Computed values

With r²SCAN, we obtain for orthorhombic BaSrTiPbO$_6$ (Pmm2, #25) a volume of 14 Å³ per atom.